Computed values

compound  space group  system  method  remark  result
Nb3Pd7Te2  Immm  (001) surface  RPBE  -  energy of hydrogen adsorption with the revised Perdew–Burke–Ernzerhof (RPBE) functional -0.01 eV
B5C2N5  P2/c  (001) surface  r2SCAN meta-GGA  -  E_vac − E_VBM 4.66 eV
CsHg₂AuSi₂Te₆  P2/c  -  r2SCAN+rVV10  -  energy relative to competing phases 87 meV/atom
ScZrBi₂  P3̄m1  (101̄0)-oriented surface  RPBE  -  energy of nitrogen adsorption with the revised Perdew–Burke–Ernzerhof (RPBE) functional -0.86 eV
CsCd4Al5Te12  P1  -  HSE06+D3  -  magnetization M 0.00 Bohr magnetons per atom
NaTa12Nb4W5TeSe  Amm2  -  r2SCAN meta-GGA  -  ρ_calc 14.07 g/cm3; energy relative to competing phases 59 meV/atom; crystal binding energy relative to isolated atoms 7.12 eV per atom; density of states at the Fermi energy 0.82 per eV per atom
SrAgSn3  I4mm  neutral Sr vacancy, Sr-rich  r2SCAN meta-GGA  -  energy of formation 2.41 eV
Li₄Th₂Bi₂Te₃  R3̄m  -  r2SCAN+D4  -  energy of exfoliation 12.1 meV/Å²
Ti₂Cu₂O  P3̄m1  (0001)-oriented surface  r2SCAN meta-GGA  -  work function φ 3.98 eV
Ac₂CuO₄  I4/mmm  -  r2SCAN meta-GGA  -  ρ_calc 8.75 g/cm3; energy relative to competing phases 36 meV/atom; crystal binding energy relative to isolated atoms 5.98 eV per atom
Cu₂NiSiTe₄  I4̄2m  -  HSE06 hybrid DFT  -  ρ_calc 5.80 g/cm3; energy relative to competing phases 43 meV/atom
NbZnGa₂  I4/mmm  (101)-oriented surface  RPBE  -  RPBE-calculated adsorption energy E_ads for CO -1.51 eV
Pb₂Pa₂O₇  Fd3̄m  (111)-oriented surface  r2SCAN+rVV10  -  E_surf 0.87 J m-2
Ge₃Te₄  R3̄m  (011̄8)-oriented surface  r2SCAN+rVV10  -  work function φ 4.61 eV
PbZr₂O₆  Pc  -  r2SCAN meta-GGA  -  volume per atom 12.2 A^3/atom
Ni₂MnGa  I4/mmm  (100)-oriented surface  r2SCAN meta-GGA  -  work function φ 4.55 eV
NiTi₇O₁₆  P1̄  -  HSE06 hybrid DFT  -  calculated band gap 2.28 eV
CsLa₃Eu₂  P3̄m1  -  r2SCAN+rVV10  -  ρ_calc 5.45 g/cm3; crystal binding energy relative to isolated atoms 2.95 eV per atom; density of states at the Fermi energy 1.016 per eV per atom
La₃CBi  Pm3̄m  -  r2SCAN+rVV10  -  ρ_calc 7.54 g/cm3; energy relative to competing phases 18 meV/atom; crystal binding energy relative to isolated atoms 5.24 eV per atom; density of states at the Fermi energy 0.73 per eV per atom
LiAlMo₂N₄  Pnnm  (100)-oriented surface  r2SCAN meta-GGA  -  E_surf 2.73 J m-2
RbKVSeO₅F  P2₁/c  -  r2SCAN meta-GGA  -  volume per atom 18.7 A^3/atom
Sr3Al3Ge2SbO14  P321  -  r2SCAN meta-GGA  -  ρ_calc 4.59 g/cm3; energy relative to competing phases -32 meV/atom; crystal binding energy relative to isolated atoms 5.65 eV per atom
Zr₃WRe₅  R3̄m  (101̄1)-oriented surface  r2SCAN meta-GGA  -  E_surf 2.91 J m-2
CuAl₂BO₆  Pnma  (012)-oriented surface  r2SCAN+U  may be polar  E_surf 1.42 J m-2
Ti₂TaC₂Sb₂  R3̄m  -  r2SCAN meta-GGA  -  shear modulus 25 GPa; Young modulus 65 GPa
LiYCo₁₂Ni₈AlB₆  F4̄3m  -  r2SCAN meta-GGA  -  largest atomic magnetic moment 1.60 μ_B; magnetization 0.75 T; abs((N_↑ − N_↓)/(N_↑ + N_↓)) at E_F 32 %; energy of the lowest non-ferromagnetic order relative to the ferromagnetic state 34 meV per magnetic atom
La₃CTe  Pm3̄m  -  r2SCAN+rVV10  -  bulk modulus K 67 GPa
Sr₈Hf₃Ge₅O₂₄  Pm3̄m  (100)-oriented surface  r2SCAN meta-GGA  -  E_surf 1.21 J m-2
LaFeGe₂O₇  P3₂21  -  r2SCAN+U  -  formation energy from the elements -2.30 eV per atom
Li₁₃CuZr₇N₁₄  P3  -  r2SCAN meta-GGA  -  ρ_calc 4.63 g/cm3; energy relative to competing phases 23 meV/atom; crystal binding energy relative to isolated atoms 5.01 eV per atom
Ag₁₇Bi  C2/m  (001)-oriented surface, slab: large  r2SCAN meta-GGA  -  ΔE_S* (r2SCAN) 0.46 eV
MgCd2P2  P-3m1  -  r2SCAN+rVV10  -  ρ_calc 5.08 g/cm3; energy relative to competing phases 42 meV/atom; crystal binding energy relative to isolated atoms 2.62 eV per atom